Formula & Symmetry & System & Method & Result \\
\hline
CeRh$_{2}$Sn$_{2}$ & P4/nmm, no. 129 & (100) slab, 4.4 Å slab & r²SCAN+SOC & DOS within ~0.2 eV of E$_{F}$ 0.808 states/eV per atom; largest local spin magnetic moment μ$_{spin}$ 0.518 Bohr magnetons; largest magnitude of the atomic orbital moment μ$_{L}$ 0.179 Bohr magnetons \\
HfZr$_{5}$N$_{6}$ & P$\bar{6}$2m, no. 189 & - & PET-OMat-S (machine-learned potential) & elastic-constant Debye temperature T$_{D}$ 524.4 K \\
A15 Nb$_{3}$Ir & - & substitutional rhenium impurity at the niobium site (Re$_{\mathrm{Nb}}$), site fraction 1/24 & r2SCAN & lattice parameter along the a axis 5.138 Å; average distance from the dopant site to its 14 nearest neighbors 2.966 Å; ΔV/V (per-atom volumes) -0.720 % \\
Zr$_{2}$ZnIn & I4/mmm, no. 139 & (100) slab, 4.3 Å slab & PET-OMat-S (machine-learned potential) & specific surface energy 1.3 J/m2 \\